## tetragonal Ba₄Zn₅As₄O₃ in #119
r²SCAN+rVV10 results
modulus of elasticity in shear: 38 GPa
E: 95 GPa

## monoclinic ZnSc₄Ga₂GeS₁₂ in #4
r²SCAN results
modulus of elasticity in shear: 20 GPa
E: 52 GPa

## B2CS in I-42d
r²SCAN results
modulus of elasticity in shear: 224 GPa
E: 502 GPa

## ScAuGe in P63mc
r²SCAN results
modulus of elasticity in shear: 51 GPa
E: 132 GPa

## SrCu2SiS4 in I-42m
r²SCAN+rVV10 results
modulus of elasticity in shear: 25 GPa
E: 66 GPa

## cubic Sm₅Ag₈In₃ in #221
r²SCAN results
modulus of elasticity in shear: 14 GPa
E: 40 GPa

## trigonal NiGeTeO₆ in #149
r²SCAN+U results
modulus of elasticity in shear: 82 GPa
E: 211 GPa

## tetragonal Rb₃Ca₂Br₇ in #139
r²SCAN+rVV10 results
modulus of elasticity in shear: 9 GPa
E: 23 GPa

## trigonal HgSn₂Ge₁₂As₂ in #164
r²SCAN+rVV10 results
modulus of elasticity in shear: 36 GPa
E: 90 GPa

## LiAgAu2Ti2O6 in C2
r²SCAN results
modulus of elasticity in shear: 49 GPa
E: 130 GPa

## CsRa3TaO6 in R-3c
r²SCAN results
modulus of elasticity in shear: 26 GPa
E: 66 GPa

## orthorhombic IrPt₃Si₂ in #31
r²SCAN results
modulus of elasticity in shear: 94 GPa
E: 250 GPa

## PtTi15O32 in I-4m2
r²SCAN+U results
modulus of elasticity in shear: 63 GPa
E: 171 GPa

## trigonal Ti₂TaC₂N in #164
r²SCAN results
modulus of elasticity in shear: 213 GPa
E: 516 GPa

## rhombohedral CuZrNS in #166
r²SCAN results
modulus of elasticity in shear: 61 GPa
E: 160 GPa

## TlHo3(AsO4)4 in P-4m2
r²SCAN+rVV10 results
modulus of elasticity in shear: 58 GPa
E: 155 GPa